rev-vdW-DF2 run on CoCp2 adsorbed on bare Pt(111), coverage 0.94 per nm², intact (remark: at best metastable, as a reacted form is lower in r2SCAN+rVV10) finished: shortest interfacial C-Pt bond, adsorbate C to substrate Pt = 2.37 Å